Simulation summary

gaseous SO(OH), name: hydroxooxosulfur / ωB97M-V//ωB97X-D3(BJ) / sulfur 3p content of the orbital vacated by vertical electron removal 56 % / oxygen 2p content of the orbital vacated by vertical electron removal 42 % / rms radius of the hole orbital for vertical ionization 1.4 Å
gaseous AlCl2(SH), name: dichloro(sulfanyl)aluminium / ωB97M-V//ωB97X-D3(BJ) / sulfur 3p content of the orbital vacated by vertical electron removal 90 % / chlorine 3p content of the orbital vacated by vertical electron removal 5 % / rms radius of the hole orbital for vertical ionization 1.5 Å
gaseous La(SH)3, name: tris(sulfanyl)lanthanum / ωB97M-V//ωB97X-D3(BJ) / sulfur 3p content of the orbital vacated by vertical electron removal 98 % / rms radius of the hole orbital for vertical ionization 2.9 Å
gaseous SF, name: sulfur monofluoride / ωB97M-V//ωB97X-D3(BJ) / sulfur 3p content of the orbital vacated by vertical electron removal 88 % / fluorine 2p content of the orbital vacated by vertical electron removal 11 % / rms radius of the hole orbital for vertical ionization 1.3 Å
gaseous SH, name: sulfanyl radical / ωB97M-V//ωB97X-D3(BJ) / sulfur 3p content of the orbital vacated by vertical electron removal 100 % / rms radius of the hole orbital for vertical ionization 1.2 Å
gaseous Nb(SH)5, name: pentakis(sulfanyl)niobium / ωB97M-V//ωB97X-D3(BJ) / sulfur 3p content of the orbital vacated by vertical electron removal 97 % / rms radius of the hole orbital for vertical ionization 2.3 Å
gaseous HfH3(SH), name: trihydrido(sulfanyl)hafnium / ωB97M-V//ωB97X-D3(BJ) / sulfur 3p content of the orbital vacated by vertical electron removal 81 % / hydrogen 1s content of the orbital vacated by vertical electron removal 11 % / hafnium 5d content of the orbital vacated by vertical electron removal 6 % / rms radius of the hole orbital for vertical ionization 1.6 Å
gaseous HfF4(SMe2), name: (dimethyl sulfide)tetrafluorohafnium / ωB97M-V//ωB97X-D3(BJ) / sulfur 3p content of the orbital vacated by vertical electron removal 77 % / hydrogen 1s content of the orbital vacated by vertical electron removal 11 % / fluorine 2p content of the orbital vacated by vertical electron removal 5 % / rms radius of the hole orbital for vertical ionization 1.7 Å
gaseous WOCl4(SMe2), name: tetrachloro(dimethyl sulfide)oxotungsten / ωB97M-V//ωB97X-D3(BJ) / sulfur 3p content of the orbital vacated by vertical electron removal 73 % / chlorine 3p content of the orbital vacated by vertical electron removal 10 % / hydrogen 1s content of the orbital vacated by vertical electron removal 9 % / rms radius of the hole orbital for vertical ionization 1.9 Å
gaseous P(SH)3, name: tris(sulfanyl)phosphine / ωB97M-V//ωB97X-D3(BJ) / sulfur 3p content of the orbital vacated by vertical electron removal 68 % / phosphorus 3p content of the orbital vacated by vertical electron removal 22 % / phosphorus 3s content of the orbital vacated by vertical electron removal 9 % / rms radius of the hole orbital for vertical ionization 2.1 Å
gaseous Me2S, name: dimethyl sulfide / ωB97M-V//ωB97X-D3(BJ) / sulfur 3p content of the orbital vacated by vertical electron removal 88 % / hydrogen 1s content of the orbital vacated by vertical electron removal 10 % / rms radius of the hole orbital for vertical ionization 1.5 Å
gaseous ReS2, name: rhenium disulfide / ωB97M-V//ωB97X-D3(BJ) / sulfur 3p content of the orbital vacated by vertical electron removal 48 % / rhenium 5d content of the orbital vacated by vertical electron removal 31 % / rhenium 6s content of the orbital vacated by vertical electron removal 16 % / hole-orbital weight outside the occupied free-atom shells (vertical ionization) 5 % / rms radius of the hole orbital for vertical ionization 1.9 Å
gaseous S2F2, name: disulfur difluoride / ωB97M-V//ωB97X-D3(BJ) / sulfur 3p content of the orbital vacated by vertical electron removal 74 % / fluorine 2p content of the orbital vacated by vertical electron removal 19 % / rms radius of the hole orbital for vertical ionization 1.6 Å
gaseous Se(SMe)2, name: bis(methanethiolato)selenium / ωB97M-V//ωB97X-D3(BJ) / sulfur 3p content of the orbital vacated by vertical electron removal 46 % / selenium 4p content of the orbital vacated by vertical electron removal 44 % / rms radius of the hole orbital for vertical ionization 2.0 Å
gaseous TiCl3(StBu), name: (tert-butanethiolato)trichlorotitanium / ωB97M-V//ωB97X-D3(BJ) / sulfur 3p content of the orbital vacated by vertical electron removal 74 % / titanium 3d content of the orbital vacated by vertical electron removal 10 % / chlorine 3p content of the orbital vacated by vertical electron removal 9 % / carbon 2p content of the orbital vacated by vertical electron removal 4 % / rms radius of the hole orbital for vertical ionization 1.8 Å
gaseous GaS, name: gallium monosulfide / ωB97M-V//ωB97X-D3(BJ) / sulfur 3p content of the orbital vacated by vertical electron removal 85 % / gallium 4p content of the orbital vacated by vertical electron removal 12 % / rms radius of the hole orbital for vertical ionization 1.4 Å